## bixbyite indium(III) oxide (Ia$\bar{3}$), nitrogen–aluminum complex ($\mathrm{N_{O}}$–$\mathrm{Al_{In}}$), charge 0, spin 1/2, on the In site with 6 O at a mean 2.18 Å, about C1 symmetry, nucleus: In with 5 O at 2.14 to 2.29 Å and 1 N at 2.22 Å, 2.22 Å from the atom with the most spin
PBEsol on HSE06 geometries results
¹¹⁵In nuclear quadrupole coupling constant: 101 MHz
atomic spin population (Voronoi partitioning): -0.004 electrons